First-principles data

Li₃Ga in No. 225 (-1.2% biaxial strain parallel to (110)) was studied in DFT (r2SCAN), where its crystal density equals 2.408 g cm⁻³, its average nearest-neighbor distance equals 2.711 angstrom, its minimum distance from Ga to its nearest neighbors equals 2.713 angstrom, its longest Ga–X distance (X = first-shell neighbor) equals 2.742 angstrom and its strain along the (110) plane normal equals 0.471 %.
Within DFT (PBEsol), Er₃InO in No. 221 is found to have a crystal density of 9.925 g cm⁻³, an average nearest-neighbor distance of 2.561 angstrom, a lattice constant a of 4.730 angstrom and a mean distance between the erbium site and the 2 closest atoms of 2.365 angstrom.
Within DFT (PBEsol), CaZnAsF in No. 129 is found to have a crystal density of 4.875 g cm⁻³, an average nearest-neighbor distance of 2.442 angstrom, a lattice constant a of 3.953 angstrom, a c lattice constant of 8.695 angstrom and a mean distance between the calcium site and the 4 closest atoms of 2.346 angstrom.
InBY4Sb6 in Cm was studied in DFT (r2SCAN), where its crystal density equals 5.049 g cm⁻³, its average nearest-neighbor distance equals 2.755 angstrom, its lattice constant a equals 15.31 angstrom, its b-axis lattice constant equals 4.706 angstrom, its c lattice constant equals 11.06 angstrom and its interaxial angle β in the conventional cell equals 90.77 degrees.
AuSH in No. 2 was studied in r2SCAN+D3(BJ), where its crystal density equals 6.714 g cm⁻³, its average nearest-neighbor distance equals 1.790 angstrom, its lattice constant a equals 3.492 angstrom, its b-axis lattice constant equals 6.147 angstrom, its c lattice constant equals 6.237 angstrom and its mean distance between the sulfur site and the 3 closest atoms equals 2.341 angstrom.
NbWTi₂C₄ in No. 160 was studied in DFT (r2SCAN), where its crystal density equals 8.340 g cm⁻³, its average nearest-neighbor distance equals 2.178 angstrom, its lattice constant a equals 3.092 angstrom, its c lattice constant equals 30.34 angstrom and its mean distance between the niobium site and the 6 closest atoms equals 2.218 angstrom.
Within hybrid DFT (HSE06), ordered GeS₀.₂Te₀.₈ in No. 160 is found to have a crystal density of 4.097 g cm⁻³, an average nearest-neighbor distance of 2.675 angstrom, a lattice constant a of 3.860 angstrom and a mean distance between the germanium site and the 4 closest atoms of 2.928 angstrom.
Within DFT (PBEsol), V₄AlZn₅ in No. 1 is found to have a crystal density of 6.843 g cm⁻³, an average nearest-neighbor distance of 2.527 angstrom, a lattice constant a of 4.697 angstrom, a b-axis lattice constant of 5.309 angstrom, a c lattice constant of 6.072 angstrom and an average distance d_avg from Al to the 12 nearest atoms of 2.685 angstrom.